Task: estimate the r²SCAN+D4 result for Cl replacing F (ClF) (site 5 of 6) in AuAs2F12 (P-1) (1 in 24).
Answer: electronic density of states near the Fermi level (within about 0.4 eV) 0.153 states/eV per atom

Q: What does HSE06 give for CuGaW2O8 (C2/c)?
A: The theoretical maximum bandgap in the neighbourhood of the Fermi energy is 1.765 eV and the theoretical energy gap between occupied and unoccupied states is 1.765 eV.